α-cristobalite SiO$_2$(101) slab with single (Q3) silanols at a coverage of 4.9 nm⁻², C atom (bonded to 3 H and O; one of 5 alike) of intact adsorbed Ta(OMe)5, coverage 0.61 per nm²; r2SCAN+rVV10; minimum bond distance r$_{min}$(C–H): 1.09 angstrom; largest bonded C–H distance: 1.10 angstrom; length of the C–O bond: 1.40 angstrom; vertical position with respect to the top non-H surface atom prior to adsorption: 2.4 angstrom